{"compound": "orthorhombic Ag-Au-Cu compound Ag2AuCu5", "space_group": "Amm2", "system": "external pressure of 10 GPa", "method": "DFT (PBEsol)", "R at 589 nm [%]": 71.71, "index of refraction at 589 nm": 1.116, "absorption index k at 589 nm": 3.362, "index of refraction at 193 nm": 1.173, "absorption index k at 193 nm": 1.444}